First-principles data

TaZrHfTe6 in Cm | SCAN+rVV10 (remark: doubtful: it includes the strain energy of another functional's geometry) | energy of formation: -0.7 eV per atom
Sn2TaS3Te2Se in Cm | HSE06+D3(BJ) (remark: doubtful: it includes the strain energy of another functional's geometry) | energy of formation: -0.5 eV per atom
SrNi4In2 in I4/mcm | SevenNet-0 (machine-learned potential) | energy of formation: -0.2 eV per atom
ordered Mg0.5Zn0.5Te in Pmn21 | PET-MAD-S 1.6 (machine-learned potential) | energy of formation: -0.8 eV per atom
Ni9Nb4Ti2 in Cm | PET-OMat-S (machine-learned potential) | energy of formation: -0.2 eV per atom
Al4Pt4Ba in I4/m | r²SCAN+SOC | energy of formation: -1.0 eV per atom
AlTiBr2Cl4 in P-1 | r2SCAN meta-GGA | energy of formation: -1.6 eV per atom
SrGe2IBr5 in Cm | rev-vdW-DF2 | energy of formation: -1.3 eV per atom
AgYLaCa in P4mm | DFT (PBEsol) | energy of formation: -0.1 eV per atom
Ta2Ru3 in I4/mmm | rMS-RPBEl (remark: doubtful: it includes the strain energy of another functional's geometry) | energy of formation: -0.3 eV per atom
W3S4Te2 in Cm, freestanding sheet, 1L | rVV10 | energy of formation: -0.5 eV per atom
CaPt3Si in I4mm | HSE06 hybrid DFT | energy of formation: -1.0 eV per atom
PdCuSn2 in P-3m1 | r²SCAN+SOC (remark: doubtful: it includes the strain energy of another functional's geometry) | energy of formation: -0.2 eV per atom
AlY4Se2 in Cmcm | optPBE-vdW (remark: doubtful: it includes the strain energy of another functional's geometry) | energy of formation: -1.2 eV per atom
Ga2Zr2Hf in P4/mbm | OFR2 | energy of formation: -0.6 eV per atom
ZnPd4Sc2Y in R-3m | r²SCAN+SOC (remark: doubtful: it includes the strain energy of another functional's geometry) | energy of formation: -0.8 eV per atom